DFT results

* monoclinic Y<sub>4</sub>C<sub>7</sub> in P2<sub>1</sub>/c, no. 14, yttrium vacancy defect, crystallographic site 4e, x/a = 0.12, y/b = 0.04, z/c = 0.38: r2SCAN with HSE06 band edges E(0/−) - E<sub>VBM</sub> 0.01 eV, E<sub>CBM</sub> - E(0/−) 1.18 eV, E(−/2−) - E<sub>VBM</sub> 0.03 eV, E<sub>CBM</sub> - E(−/2−) 1.15 eV, E(2−/3−) - E<sub>VBM</sub> 0.07 eV, E<sub>CBM</sub> - E(2−/3−) 1.11 eV
* tetragonal Cu<sub>2</sub>BeSiS<sub>4</sub> in I-42m, no. 121, beryllium-on-silicon antisite: DD-RSH-CAM (remark: further charges may be stable) E(0/−) - E<sub>VBM</sub> 0.99 eV, E<sub>CBM</sub> - E(0/−) 2.30 eV, E(−/2−) - E<sub>VBM</sub> 1.31 eV, E<sub>CBM</sub> - E(−/2−) 1.98 eV
* cubic ordered In<sub>0.25</sub>Al<sub>0.75</sub>Sb in P-43m, no. 215, antimony-on-indium antisite: DFT-HSE06 (remark: further charges may be stable) E(2+/+) - E<sub>VBM</sub> 0.58 eV, E<sub>CBM</sub> - E(2+/+) 0.93 eV, E(+/0) - E<sub>VBM</sub> 0.95 eV, E<sub>CBM</sub> - E(+/0) 0.56 eV
* tetragonal MgZnSn<sub>2</sub>As<sub>4</sub> in I-4, no. 82, arsenic vacancy defect: r2SCAN+rVV10 with HSE06 band edges E(+/0) - E<sub>VBM</sub> 0.30 eV, E<sub>CBM</sub> - E(+/0) 0.67 eV, E(0/−) - E<sub>VBM</sub> 0.56 eV, E<sub>CBM</sub> - E(0/−) 0.41 eV
* TiGeO4 in P21/c, interstitial Ti: r2SCAN with HSE06 band edges (remark: further charges may be stable) E(4+/3+) - E<sub>VBM</sub> 2.73 eV, E<sub>CBM</sub> - E(4+/3+) 0.49 eV
* 2H-aluminum nitride, complex of yttrium incorporated on the aluminum sublattice and a nitrogen vacancy defect: DFT-r2SCAN (remark: at or just beyond a band edge in HSE06) E(2−/3−) - E<sub>VBM</sub> 5.31 eV
* monoclinic HfO2 in P21/c, Lu on Hf's site next to N on O's site: PBE0 (remark: the host may rearrange around Lu_Hf–N_O(+4); the host may rearrange around Lu_Hf–N_O(+3)) E(4+/3+) - E<sub>VBM</sub> 1.07 eV
* hafnon (hafnium silicate), complex of fluorine incorporated on the oxygen sublattice and nitrogen incorporated on the oxygen sublattice: DFT-r2SCAN E(3+/2+) - E<sub>VBM</sub> -0.11 eV, E(2+/+) - E<sub>VBM</sub> 0.10 eV, E(+/0) - E<sub>VBM</sub> 1.34 eV
* orthorhombic BaTi<sub>4</sub>O<sub>9</sub> (barium tetratitanate) in Pmmn, no. 59, chlorine incorporated on the oxygen sublattice, crystallographic site 4e, x/a = 0.25, y/b = 0.6, z/c = 0.94: r2SCAN with HSE06 band edges (remark: further charges may be stable) E(+/0) - E<sub>VBM</sub> 3.83 eV, E<sub>CBM</sub> - E(+/0) 0.60 eV
* orthorhombic PtOF<sub>2</sub> in Pca2<sub>1</sub>, no. 29, sulfur incorporated on the oxygen sublattice: DFT-HSE06 E(+/0) - E<sub>VBM</sub> 0.36 eV, E<sub>CBM</sub> - E(+/0) 2.05 eV
* triclinic Sc<sub>11</sub>Nb<sub>3</sub>O<sub>24</sub> in P1, no. 1, iron incorporated on the scandium sublattice, on the 1a site, fractional coordinates 0.53, 0.28, 0.18: r2SCAN with HSE06 band edges (remark: further charges may be stable) E(3+/2+) - E<sub>VBM</sub> 0.51 eV, E<sub>CBM</sub> - E(3+/2+) 4.29 eV, E(2+/+) - E<sub>VBM</sub> 1.10 eV, E<sub>CBM</sub> - E(2+/+) 3.70 eV, E(+/0) - E<sub>VBM</sub> 1.56 eV, E<sub>CBM</sub> - E(+/0) 3.24 eV
* cubic CaTe<sub>2</sub> in Pa-3, no. 205, tellurium vacancy defect: r2SCAN+rVV10 with HSE06 band edges (remark: further charges may be stable) E(2+/0) - E<sub>VBM</sub> 0.07 eV, E<sub>CBM</sub> - E(2+/0) 2.51 eV